{"compound": "CrFe12Ge3", "space_group": "Pm-3m", "method": "DFT (r2SCAN)", "magnetisation μ0M [T]": 1.63, "spin polarization at the Fermi level [%]": -44}
{"compound": "AlCrNa2O4", "space_group": "P2/m", "method": "r²SCAN+U shifted to the HSE06 gap", "RI (λ = 589 nm, ⊥ ab plane)": 1.75, "index of refraction along b at a wavelength of 589 nm": 1.85, "n (E ∥ a, λ = 589 nm)": 1.86}
{"compound": "Ru2MoGa", "space_group": "P4/mmm", "method": "DFT (r2SCAN)", "unscreened Drude plasma frequency ħω_p [eV]": 5.76, "smallest principal Drude plasma energy ħω_p [eV]": 2.59, "energy of the lowest-lying plasmon [eV]": 18.38, "solar absorptance of an opaque sample [%]": 40, "VLT (10 nm film) [%]": 14, "spectral width of the hyperbolic regime [eV]": 0.23}
{"compound": "Ni3FeSe4", "space_group": "P-43m", "method": "DFT (r2SCAN)", "imaginary part of the dielectric constant due to interband transitions at 3 eV": 5.4, "imaginary part of the dielectric constant due to interband transitions at 5 eV": 4.9}
{"compound": "FeIrMnSi", "space_group": "F-43m", "method": "DFT (r2SCAN)", "size of the spin moment per manganese atom with spin-orbit interaction included [μB]": 3.33, "size of the spin moment per iron atom with spin-orbit interaction included [μB]": 1.63}
{"compound": "VAgAl", "space_group": "P4/nmm", "method": "DFT (r2SCAN)", "mean V Bader volume [Å3]": 13.1, "mean Ag Bader volume [Å3]": 20.3, "mean Al Bader volume [Å3]": 12.0}
{"compound": "Ta3V3Ir2", "space_group": "Pmm2", "method": "DFT (r2SCAN)", "lightness (L*)": 85, "CIE 1976 a* coordinate": -2, "CIE b*": 3, "C* value in CIELAB color space": 3}
{"compound": "Br8KPuSr2", "space_group": "P2/m", "method": "r²SCAN+rVV10", "volume per atom [Å³/atom]": 37.0}